Simulation summary

Formula; Symmetry; Functional; Remark; Excess enthalpy over a mechanical mixture of R-3 In2GaAlO6 and R-3 Sc2GaAlO6 [meV atom⁻¹]
ScInGaAlO6; R3; DFT (LDA); doubtful: it includes the strain energy of another functional's geometry; 7.953